r2SCAN+rVV10 run on Si0.5Ge0.5(100)-(2×1):H surface (one H per dimer atom), reaction Si-H* + AlCl3 → Si-AlCl2* + HCl (ligand exchange on a hydrogen-ended surface), 1.22 nm² slab cell (remark: one random arrangement of the alloy) finished: H-Cl distance at the transition state (a bond that the reaction forms) = 1.43 Å, Al-Si distance at the transition state (a bond that the reaction forms) = 2.48 Å, Si-H distance at the transition state (a bond that the reaction breaks) = 2.15 Å, Al-Cl distance at the transition state (a bond that the reaction breaks) = 2.38 Å, lower bound on the transition state's imaginary frequency = 439 cm-1